Calculated properties

HSE06 ΔSCF on r2SCAN+rVV10 geometries run on amorphous SiO2 with 4.1 OH per nm², C atom (in a molecule with no bond to the surface; bonded to 3 H and C; 0.7 Å below the adsorbate-free surface's top heavy atom; one of 2 alike) of intact adsorbed (3-aminopropyl)triethoxysilane, coverage 0.69 per nm² (remark: not checked against measurements; one small patch, and a learned potential made the glass; the surface is metastable, as it has a lower form) finished: core-level C 1s binding-energy shift (relative to C bonded to 3 H and C in gaseous APTES) = -0.01 eV